{"compound": "an extra Rh atom in amorphous MgAl2O4", "system": "charge +3, Fermi level at mid-gap, mean over cells' lowest sites", "method": "HSE06 on r²SCAN geometries", "remark": "not checked against measurements; a learned potential made the glass", "E_sol (ref. free Rh atom) [eV]": -0.61}
{"compound": "titanium monosilicide", "space_group": "#62", "system": "Re_Si, chemical potentials bounded by the elemental phases or spontaneous vacancy formation, competing compounds not considered", "method": "PBEsol on r²SCAN geometries", "remark": "not checked against measurements", "heat of solution of bulk rhenium at the Ti-rich limit [eV]": 0.94, "heat of solution of bulk rhenium at the Si-rich limit [eV]": 2.65}
{"compound": "ditantalum nitride", "space_group": "#162", "system": "Zn_Ta, chemical potentials bounded by the elemental phases or spontaneous vacancy formation, competing compounds not considered", "method": "RPBE on r²SCAN geometries", "remark": "not checked against measurements", "heat of solution of bulk zinc at the Ta-rich limit [eV]": 2.18, "heat of solution of bulk zinc at the N-rich limit [eV]": 1.00}
{"compound": "IrSi", "space_group": "Pnma", "system": "Be on Si's site", "method": "r2SCAN meta-GGA", "remark": "not checked against measurements", "heat of solution of beryllium (references: bulk Be and bulk Si) [eV]": 1.22}
{"compound": "vitreous TiSi2O6", "system": "one Kr atom, lowest-energy interstitial site of one cell, centre 3.05 Å from the nearest pristine host atom, shortest contact with the host Kr···O 3.16 Å", "method": "PBE0-D3(BJ) on r²SCAN+rVV10 geometries", "remark": "not checked against measurements; a learned potential made the glass", "ΔE_sol (free gas → dissolved state, negative if exothermic) [eV]": -0.26}
{"compound": "vanadium carbide", "space_group": "#225", "system": "F_i, most stable configuration, F on the site of a displaced C atom, 6 V and 4 C neighboring F, host C left off lattice positions, F from HF with H2 evolution", "method": "r2SCAN meta-GGA", "remark": "not checked against measurements; run without spin, though r2SCAN would give the crystal moments", "dissolution energy neglecting zero-point vibrations [eV]": 2.71, "dissolution energy including zero-point vibrational energy [eV]": 2.65}
{"compound": "an extra Be atom in amorphous W50Si20N30", "system": "relaxed from the largest voids, mean over sites", "method": "PBEsol on r²SCAN geometries", "remark": "not checked against measurements; a learned potential made the glass", "solution energy relative to bulk Be [eV]": -0.48}
{"compound": "N5Ta4", "space_group": "#87", "system": "Ni_i", "method": "optB86b-vdW on r²SCAN geometries", "remark": "not checked against measurements", "solution energy of Ni relative to bulk Ni [eV]": 1.89}